Simulation summary

We ran GFN1-xTB (tight binding) on Al3P2As [#119] (+1% (001) biaxial strain) and found that its volume is 21.7 Å³ per atom.

We ran r2SCAN+SOC on WC-type ZrS [P-6m2] and found that its theoretical band gap is 0.00 eV. Experimentally, ZrS (NaCl type, Fm-3m) has a band gap of 0 eV (a metal, no gap).